1. AlN, Hf_Al-Zr_Al, charge +1, spin 1/2, about C1 symmetry, nucleus: Zr with 4 N at 2.04 to 2.10 Å, part of the defect and with the most spin: PBEsol on HSE06 geometries (remark: hardly checked against measurements for such a metal; much of the isotropic part may be the PAW potential's error; the isotropic part is numerically unsure by about 3 MHz; the orbital term is left out, and may be large; the isotropic part lacks core polarization) ⁹¹Zr Fermi contact term A_iso -12.8 MHz
2. HfZrO4 (Pc), Ag on Hf's site, polar orthorhombic phase, Hf and Zr in alternate (001) planes, charge +1, spin 1, about C1 symmetry, nucleus: Zr with 7 O at 2.02 to 2.26 Å, 4.37 Å from the atom with the most spin: r2SCAN on HSE06 geometries (remark: hardly checked against measurements for such a metal; a lower, rearranged state exists; the isotropic part is numerically unsure by about 3 MHz; the isotropic part lacks core polarization; in a test radical the isotropic part was over 25% off the all-electron value) ⁹¹Zr Fermi contact term A_iso 6.10 MHz
3. m-ZrO₂, Bi_Zr center, charge 0, spin 1/2, about C1 symmetry, nucleus: Zr with 7 O at 2.05 to 2.28 Å, 3.95 Å from the atom with the most spin: DD-PBE0 on HSE06 geometries (remark: this charge is never the stable one; the isotropic part is numerically unsure by about 3 MHz; the isotropic part lacks core polarization) ⁹¹Zr Fermi contact term A_iso -4.13 MHz